Computed values

r2SCAN+rVV10 predicts that the reaction Si-O-H* + SiMe3(NMe2) → Si-O-SiMe3* + HNMe2 (next cycle's ligand exchange; following O-H* + SiCl4 → O-SiCl3* + HCl and then O-SiCl3* + H2O → O-SiCl2(OH)* + HCl and then O-SiCl2(OH)* + H2O → O-SiCl(OH)2* + HCl and then O-SiCl(OH)2* + H2O → O-Si(OH)3* + HCl; the grafted Si is bonded to one O of the surface) on α-cristobalite SiO2(101) with 4.9 single silanols per nm² (1.63 nm² cell) (remark: charges from the smooth valence density) has a net Bader charge of the reacting O at the TS of -1.56 e, a net Bader charge of the reacting H at the TS of 0.56 e, a net Bader charge of the reacting Si at the TS of 2.82 e and a net Bader charge of the reacting N at the TS of -1.44 e.

rev-vdW-DF2 gives the band of the symmetric Ru-O stretch of O bonded to Pt and Ru (one mode per cell) at the reacting site after the step RuO4 → RuO3* + O* on bare Pt(111) (1.1 nm² cell) (remark: not checked against measurements; the product may have lower forms) a surface-normal component of the infrared intensity per cell of 3.3 km/mol.

r2SCAN+rVV10 gives the band of the umbrella of CH3 bonded to N (3 modes per cell) at the reacting site after the step O-H* + Hf(NEtMe)4 → O-Hf(NEtMe)3* + HNEtMe on (OH + H)/Ge(100)-(2×1) with one pair on every dimer and all pairs oriented alike along the row (1.3 nm² cell) (remark: not checked against measurements; the product may have lower forms) a surface-normal component of the infrared intensity per cell of 0.2 km/mol.

r2SCAN meta-GGA predicts that an extra Mn atom in amorphous HfSiO4 (charge +1, mean over cells' lowest sites) (remark: a learned potential made the glass; charge or spin leaves the guest in some cells) has an electrons lost by Mn according to Bader charge analysis of 1.24 e and a net magnetic moment (spin) of 4.7 μ_B.